First-principles data

CoCuS4Zn2 (I-42m) / r2SCAN meta-GGA / shear modulus 26 GPa / Young's modulus 71 GPa
HfO4Sn (P2/m) / r2SCAN meta-GGA / shear modulus 103 GPa / Young's modulus 267 GPa